Calculated properties

Within Boltzmann equation in PET-MAD, on a structure that the potential relaxed and DFT didn't, half-Heusler TiIrAs (temperature: 300) is found to have a κC/(κP + κC) at 300 K (phonon BTE, ML potential) of 1 %, a relative contribution of four-phonon processes to the scattering of heat-carrying modes at 300 K, from the Boltzmann transport equation with a machine-learned potential of 3 % and a MLIP-BTE mean free path Λ50 at 50% thermal conductivity accumulation at 300 K of 82.2 nm.

Within Boltzmann equation in PET-MAD, on a structure that the potential relaxed and DFT didn't, K3InP2 [Pccm] (temperature: 300) is found to have a κC/(κP + κC) at 300 K (phonon BTE, ML potential) of 15 %, a relative contribution of four-phonon processes to the scattering of heat-carrying modes at 300 K, from the Boltzmann transport equation with a machine-learned potential of 12 % and a MLIP-BTE mean free path Λ50 at 50% thermal conductivity accumulation at 300 K of 8.1 nm.

Within Boltzmann equation in PET-MAD, on a structure that the potential relaxed and DFT didn't, BiRhO3 [Cmcm] (temperature: 300) is found to have a κC/(κP + κC) at 300 K (phonon BTE, ML potential) of 1 %, a relative contribution of four-phonon processes to the scattering of heat-carrying modes at 300 K, from the Boltzmann transport equation with a machine-learned potential of 7 % and a MLIP-BTE mean free path Λ50 at 50% thermal conductivity accumulation at 300 K of 30.0 nm.

Within Boltzmann equation in PET-OMat, on a structure that the potential relaxed and DFT didn't, K2Ni3S4 [Fddd] (temperature: 300) is found to have a κC/(κP + κC) at 300 K (phonon BTE, ML potential) of 9 %, a relative contribution of four-phonon processes to the scattering of heat-carrying modes at 300 K, from the Boltzmann transport equation with a machine-learned potential of 18 % and a MLIP-BTE mean free path Λ50 at 50% thermal conductivity accumulation at 300 K of 6.8 nm.